DFT results

[r2SCAN meta-GGA] monoclinic Hf5ScN4 (C2/m, No. 12), Ir at infinite dilution: solution energy of Ir = 1.48 eV, Ir dissolution enthalpy under solute-saturated conditions = 3.82 eV, Ir-induced volume change per dopant atom = -0.3 Å3
[r2SCAN meta-GGA] monoclinic Al5Sb3Te3 (Cm, No. 8): average volume per atom = 30.7 Å³/atom
[r²SCAN+rVV10] CuAlGeTe4 (I-4): calculated density = 5.49 g cm⁻³, energy above the convex hull of competing phases = -3 meV/atom, atomization energy per atom = 3.39 eV per atom
[DFT (PBEsol)] Nb2AlC MAX phase (P63/mmc): enthalpy of formation = -0.58 eV per atom
[r2SCAN meta-GGA] tetragonal Ir2ThSi2 (I4/mmm, No. 139): average volume per atom = 17.1 Å³/atom
[r2SCAN meta-GGA] rhombohedral V3N2 (R-3c, No. 167), (11-23)-oriented surface: non-dissociative H2 adsorption energy with the r2SCAN functional = -0.55 eV
[r²SCAN+rVV10] tetragonal ZnCd2MgTe4 (I-4, No. 82): enthalpy of formation = -0.64 eV per atom
[G0W0 with the Bethe-Salpeter equation (from r²SCAN)] trigonal Cd2SrCl6 (P-31m, No. 162): energy of the lowest-lying direct excitonic state at the G₀W₀+BSE level = 5.96 eV, computed excitonic binding energy entering the optical bandgap = 0.84 eV
[r²SCAN+rVV10] triclinic In3AsSe6 (P-1, No. 2): computed electronic band gap = 1.02 eV
[TASK] monoclinic CdAg2SiTe3Se (Cm, No. 8): computed Eg,dir^TASK − Eg,fund^TASK = 0.00 eV
[r2SCAN meta-GGA] orthorhombic Al2Ga3Ca3 (Cmcm, No. 63): G-modulus = 38 GPa, Young's modulus = 92 GPa
[HSE06 hybrid DFT] monoclinic TbSrF5 (P21/c, No. 14) (remark: 4f levels left out): computed smallest direct band-gap energy Eg,dir = 9.20 eV, computed SOC-corrected band gap = 9.15 eV
[r²SCAN with independent particles and HSE06's gap] tetragonal BaTe3 (P-421m, No. 113), gap: HSE06, wavelength: 589, thickness: 500: polarization anisotropy of the absorption onset = 0.18 eV, abs. coeff. (589 nm) = 7.19 per μm, theoretical maximum solar cell efficiency for a film 500 nm thick = 24.4 %, ion-clamped dielectric constant within the independent-particle approximation (IPA) = 10.36
[a search for surface states (r²SCAN)] cubic BAs (F-43m, No. 216): computed Eg(surface, semilocal) = 0.46 eV
[DFT (PBEsol)] cubic Ga3RuHo (Pm-3m, No. 221): calculated density = 9.38 g cm⁻³, energy above the convex hull of competing phases = -12 meV/atom, electronic DOS g(EF) = 0.34 per eV per atom
[r2SCAN meta-GGA] hexagonal Ga2ZnAu2 (P63/mmc, No. 194), (10-10)-oriented surface (remark: on (10−10), next to Au and Ga): dissociative adsorption barrier of gas-phase H2 (r2SCAN) = 0.912 eV, transition-state (TS) energy for H2 splitting at the r2SCAN level = 0.91 eV
[the study of adsorption in BEEF-vdW (on RPBE's structures)] cubic Zr4BN3 (Pm-3m, No. 221), (100)-oriented surface: BEEF-vdW ensemble uncertainty in the H adsorption energy = 0.07 eV, BEEF-vdW ensemble spread in ΔE_ads(OH) = 0.30 eV, BEEF-vdW ensemble spread of the difference between the H* and OH* binding energies = 0.29 eV
[r2SCAN meta-GGA] trigonal Al35CuAs36 (P-3m1, No. 164): computed electronic band gap = 0.00 eV
[a learned potential (on structures that it relaxed and DFT didn't)] geikielite (TiMgO3) (R-3, No. 148), ion: Cu, by: interstitial, directions: 1: copper interstitial migration energy along the most favorable pathway (machine-learning potential) = 1.854 eV
[r²SCAN with the RPA's correction] ilmenite-type ZnGeO3, V_O×: V_O formation energy (RPA-corrected) = 5.04 eV
[r2SCAN meta-GGA] cubic Tl3Dy (Pm-3m, No. 221), (111)-oriented surface (remark: on (111), O next to Dy, H to Dy and Tl): DFT-r2SCAN reaction barrier for H2O dissociation from the adsorbed molecular precursor = 0.81 eV, transition-state (TS) energy for H2O splitting at the r2SCAN level = -0.068 eV
[DFT (PBEsol)] rhombohedral Al4Ta2C5 (R-3m, No. 166): calculated density = 7.18 g cm⁻³, energy above the convex hull of competing phases = 49 meV/atom, electronic DOS g(EF) = 0.14 per eV per atom
[HSE06 hybrid DFT] KBiO2 (C2/c): computed electronic band gap = 2.71 eV
[r2SCAN meta-GGA] cubic InY3N (Pm-3m, No. 221), H_i: binding energy (BE) of one additional H atom = -0.12 eV, relaxation volume of one H interstitial = 0.7 Å3, difference in total cell magnetic moment (with minus without one interstitial H atom) = 0.00 μB